Computed values

| Crystal | System | Functional | Remark | Initial-state O 1s binding energy relative to the average for oxygen in the defect-free film [eV] | Initial-state O 1s core-level binding energy shift relative to the same atom in the defect-free structure [eV] |
|---|---|---|---|---|---|
| amorphous InGaZnO4 (cooled at 270 K/ps) | O atom (bonded to 2 In and 1 Ga; 2.67 Å from the defect) at interstitial H (charge -1; as a hydroxyl; nearest metals Ga at 2.3 Å, Ga at 2.8 Å, In at 3.3 Å, In at 3.3 Å and In at 3.6 Å) | r2SCAN | not checked against measurements; a learned potential made the glass; metals trap two of the electrons, and in HSE06 such forms are almost never as stable as charge +1; without the cell's charged background, about 0.2 eV higher per unit of positive charge; with the core hole its sign may differ | -0.39 | -0.08 |